Within LAK, hexagonal BaCu2Ni3 (P6/mmm) is found to have a DOS near E_F (about ±0.2 eV) of 0.869 states/eV per atom.